Formula	Space group	System	Method	Remark	Result
6H-B phase of Ba3NiSb2O9	-	-	HSE06	-	largest sphere-integrated Ni moment magnitude 1.70 Bohr magnetons
Cr2HfS4	C2/m	-	r2SCAN	metallic, and in good metals electrons carry most of the heat	B/G 1.96; compressional wave velocity 4.86 km/s; transverse acoustic velocity 2.68 km/s; average speed of sound 2.98 km/s; Debye temperature 336 K; minimum lattice thermal conductivity κ_min 0.81 W/(m·K)
WMn2B4	Immm	-	r2SCAN	-	shear modulus 210 GPa; Young modulus 502 GPa; Poisson ratio 0.19; ρ 9.37 g/cm^3; bulk modulus 273 GPa; A^U 0.04
Y2ScSb2	P4/mbm	-	r2SCAN+rVV10	-	elastic constant C11 126 GPa; elastic constant C12 38.3 GPa; elastic constant C13 47.2 GPa; elastic constant C33 128 GPa; elastic constant C44 53.4 GPa; elastic constant C66 50.0 GPa
CsK2UF8	I4/mmm	-	r2SCAN+U	-	average Bader volume of Cs 34.5 Å3; average Bader volume of K 19.6 Å3; average Bader volume of U 14.5 Å3; average Bader volume of F 15.7 Å3
BaSrPt	C2/m	-	r2SCAN+rVV10	-	B_0 18 GPa
BaIrZn2Al	P4/mmm	193Ir Mössbauer spectrum	r2SCAN	-	Ir isomer shift relative to Ir metal 0.63 mm/s
Ca4Nb2O9	P1	-	r2SCAN	-	effective hole mass 3° away from the [1−11] direction 1.9 mₑ; effective hole mass 10° away from the [110] direction 8.6 mₑ; effective hole mass 10° away from the [1−1−1] direction 16 mₑ
C16H13Cl	P-1	-	r2SCAN+rVV10	-	mean Bader charge on carbon atoms -0.03 e; mean Bader charge on hydrogen atoms 0.06 e; mean Bader charge on chlorine atoms -0.26 e
Rb4AuOI	Cmcm	-	r2SCAN+rVV10	-	E_f -1.04 eV per atom
BaCO3	Pmmn	-	r2SCAN	-	c-axis hole effective mass 1.3 mₑ; hole effective mass along [010] 2.3 mₑ; effective hole mass parallel to a 18 mₑ
Ag2Au3	C2/m	-	r2SCAN	-	distance between the nearest silver and gold atoms 2.90 Å; distance between nearest gold atoms 2.90 Å